Simulation summary

r²SCAN run on V₄CrIr intermetallic (No. 65) finished: nearest-neighbour V–V distance = 2.56 Å, V–Cr nearest-neighbor distance = 2.57 Å, V–Ir nearest-neighbor distance = 2.57 Å
r²SCAN+rVV10 run on scandium telluride ScTe₅ (No. 63) finished: nearest-neighbour Te–Te distance = 2.71 Å, Sc–Te nearest-neighbor distance = 2.97 Å
r²SCAN run on La2YRh4Ge3 (P-4m2) finished: Rh–Ge nearest-neighbor distance = 2.48 Å, Y–Rh nearest-neighbor distance = 2.75 Å, La–Rh nearest-neighbor distance = 3.22 Å
r²SCAN run on rubidium copper indium fluoride Rb₂Cu₃InF₁₂ (No. 12) finished: Cu–F nearest-neighbor distance = 1.89 Å, In–F nearest-neighbor distance = 2.03 Å, Rb–F nearest-neighbor distance = 2.90 Å
r²SCAN run on LaZrIn₆ intermetallic (No. 123) finished: nearest-neighbour In–In distance = 3.17 Å, Zr–In nearest-neighbor distance = 3.17 Å, La–In nearest-neighbor distance = 3.28 Å
r²SCAN+U run on KVO(PO₄) (potassium vanadyl phosphate) (No. 19) finished: P–O nearest-neighbor distance = 1.52 Å, V–O nearest-neighbor distance = 1.59 Å, K–O nearest-neighbor distance = 2.69 Å
r²SCAN+rVV10 run on C10H11N3O5 (P-1) finished: H–O nearest-neighbor distance = 0.96 Å, H–N nearest-neighbor distance = 1.03 Å, C–H nearest-neighbor distance = 1.08 Å, C–O nearest-neighbor distance = 1.21 Å, O–N nearest-neighbor distance = 1.23 Å, C–N nearest-neighbor distance = 1.35 Å
r²SCAN run on Sc₅Ni₂Pt intermetallic (No. 140) finished: nearest-neighbour Ni–Ni distance = 2.32 Å, Sc–Ni nearest-neighbor distance = 2.61 Å, Sc–Pt nearest-neighbor distance = 2.83 Å
r²SCAN run on LaMgGa intermetallic (No. 189) finished: Mg–Ga nearest-neighbor distance = 2.94 Å, La–Ga nearest-neighbor distance = 3.21 Å
r²SCAN+rVV10 run on K₂RuONBr₅ (No. 62) finished: O–N nearest-neighbor distance = 1.14 Å, Ru–N nearest-neighbor distance = 1.72 Å, Ru–Br nearest-neighbor distance = 2.53 Å, K–Br nearest-neighbor distance = 3.37 Å
r²SCAN run on Pa(SeO₃)₂F (No. 15) finished: Se–O nearest-neighbor distance = 1.69 Å, Pa–F nearest-neighbor distance = 2.13 Å
r²SCAN run on AuSe (gold monoselenide) (No. 15) finished: Au–Se nearest-neighbor distance = 2.49 Å
r²SCAN+rVV10 run on SrZnSb2 (I4/mmm) finished: Zn–Sb nearest-neighbor distance = 2.75 Å, nearest-neighbour Sb–Sb distance = 3.09 Å, Sr–Sb nearest-neighbor distance = 3.41 Å
r²SCAN+rVV10 run on C₁₆H₁₂Br₂CuN₈ (No. 2) finished: C–H nearest-neighbor distance = 1.08 Å, C–N nearest-neighbor distance = 1.15 Å, nearest-neighbour N–N distance = 1.30 Å, Cu–N nearest-neighbor distance = 1.98 Å, Cu–Br nearest-neighbor distance = 2.40 Å
r²SCAN+U run on nickel titanium tungsten oxide NiTiWO₆ (No. 163) finished: W–O nearest-neighbor distance = 1.92 Å, Ti–O nearest-neighbor distance = 1.96 Å, Ni–O nearest-neighbor distance = 2.12 Å
r²SCAN+rVV10 run on SrMg5Sb4 (P-3m1) finished: Mg–Sb nearest-neighbor distance = 2.83 Å, Sr–Sb nearest-neighbor distance = 3.36 Å
r²SCAN+U run on magnesium titanium vanadium oxide MgTi₃V₅O₁₆ (No. 1) finished: V–O nearest-neighbor distance = 1.79 Å, Ti–O nearest-neighbor distance = 1.83 Å, Mg–O nearest-neighbor distance = 1.97 Å
r²SCAN run on sodium barium technetium nitride NaBa₂TcN₄ (No. 59) finished: Tc–N nearest-neighbor distance = 1.80 Å, Na–N nearest-neighbor distance = 2.35 Å, Ba–N nearest-neighbor distance = 2.68 Å
r²SCAN run on RhCuIn₂ intermetallic (No. 123) finished: Cu–In nearest-neighbor distance = 2.78 Å, Rh–In nearest-neighbor distance = 2.78 Å
r²SCAN+U run on NiGeIrO6 (P-31c) finished: Ge–O nearest-neighbor distance = 1.89 Å, Ir–O nearest-neighbor distance = 1.93 Å, Ni–O nearest-neighbor distance = 2.09 Å
r²SCAN+U run on Mg₃V₅O₄(BO₃)₄ (No. 1) finished: B–O nearest-neighbor distance = 1.33 Å, V–O nearest-neighbor distance = 1.94 Å, Mg–O nearest-neighbor distance = 1.99 Å
r²SCAN run on GdNi₂Hg intermetallic (No. 51) finished: nearest-neighbour Ni–Ni distance = 2.45 Å, Gd–Ni nearest-neighbor distance = 2.64 Å, Ni–Hg nearest-neighbor distance = 2.69 Å
r²SCAN+rVV10 run on KFeNbTe3 (P21/m) finished: Fe–Te nearest-neighbor distance = 2.63 Å, Nb–Te nearest-neighbor distance = 2.74 Å, K–Te nearest-neighbor distance = 3.41 Å
r²SCAN run on manganese iron iridium germanide MnFeIrGe (No. 31) finished: Fe–Ge nearest-neighbor distance = 2.56 Å, Ir–Ge nearest-neighbor distance = 2.56 Å, Mn–Ir nearest-neighbor distance = 2.58 Å